rev-vdW-DF2 run on the reaction SiH2Br* → SiH2* + Br* on Si-terminated C54-TiSi2(111) (remark: this method missed its lab check) finished: forward activation barrier from the adsorbed reactant = 0.09 eV
PBEsol (partly with r2SCAN force constants) + T-matrix and Boltzmann transport run on beta-Si3N4, Sn incorporated on the Si sublattice (Sn_Si), defect charge -2, off-center Sn resembling an interstitial next to a vacancy, scattering by free carriers excluded, 1e20 defects per cm³ (remark: the same calculation in r2SCAN missed its lab check on dopants that give free carriers; the defect's scattering is probably a little low; this method makes the pure crystal's conductivity far too high) finished: mean defect-induced phonon scattering rate at 2 THz = 5.6 ns⁻¹, mean defect-induced phonon scattering rate at 3 THz = 330 ns⁻¹, mean defect-induced phonon scattering rate at 4 THz = 72 ns⁻¹, mean defect-induced phonon scattering rate at 6 THz = 160 ns⁻¹, mean defect-induced phonon scattering rate at 8 THz = 210 ns⁻¹, mean defect-induced phonon scattering rate at 12 THz = 160 ns⁻¹